LDA gives rhombohedral Bi (R-3m) (remark: doubtful: the k-mesh, or the interpolation on it, may be too coarse) a density of states within about 0.2 eV of the Fermi level of 0.061 states/eV per atom.
PBE gives neutral Li at an interstitial site (Liᵢ) in wurtzite AlN (P6₃mc, No. 186) (calculated in a cell of 36 atoms) (remark: doubtful) a net spin moment of the cell of 0.094 μB and a largest spin moment on one atom of 0.002 μB.
r2SCAN predicts that monoclinic AgFeGa₄Se₈ (C2, No. 5) has a density of states within about 0.4 eV of the Fermi level of 0.286 states/eV per atom, a spin polarisation near the Fermi level of -21.36 % and a largest spin moment on one atom of 3.576 μB.
LDA gives the (001) face of rutile GeO₂ (P4₂/mnm, No. 136) (film thickness 7.2 Å) (remark: doubtful: it includes the strain energy of another functional's geometry) a surface energy of 2.71 J/m².
MACE-MPA-0 (machine-learned potential) gives GeSi2O6 (C2/c) a formation energy of -2.50 eV per atom.
PBEsol gives the (11-20) face of rhombohedral CdGeP₂ (R3m, No. 160) (film thickness 8.0 Å) an electron affinity of 4.69 eV. As measured, CdGeP2 (chalcopyrite, I-42d) has an electron affinity of 3.98 eV.
r2SCAN gives a 2D sheet of rhombohedral Sn₃S₂Se₄ (R3, No. 146) (layer count 2) a hole mass (harmonic mean over directions) of 0.435 m_e.
PBEsol gives the (001) face of monoclinic NaSb (P2₁/c, No. 14) (film thickness 16.4 Å) an electron affinity of 2.76 eV.
PET-MAD-S 1.6 (machine-learned potential) predicts that trigonal TaMoN₂ (P-3m1, No. 164) has a formation energy of -0.80 eV per atom.
r2SCAN predicts that rock salt TaC (remark: doubtful) has a density of states within about 0.4 eV of the Fermi level of 0.296 states/eV per atom.
MACE-MPA-0 (machine-learned potential) predicts that perovskite LaLuO₃ has a formation energy of -3.74 eV per atom.
PET-OMat-S (machine-learned potential) predicts that the (10-10) surface of NiFe (R-3m) (5.0 Å film) has a surface energy of 2.31 J/m².